(O2)_i in a-InGaZnO4 (at the edge of a void, where it stays an S = 1 O2 molecule at net charge 0, one O with no metal neighbor and the other attached to Zn at 2.46 Å) was studied in DFT-HSE06 (remark: a learned potential made the glass; not checked against measurements, and a related check on crystals missed; one site in one model), where its (0/-2) CTL below the CBM equals 0.77 eV, its (0/-1) CTL below the CBM equals 1.26 eV and its (-1/-2) CTL below the CBM equals 0.28 eV.